- SnCoAu2 (P4mm): SevenNet-l3i5 (machine-learned potential) cell volume per atom 17.2 Å³ per atom
- GaCuSSe (Cc): SevenNet-l3i5 (machine-learned potential) cell volume per atom 20.8 Å³ per atom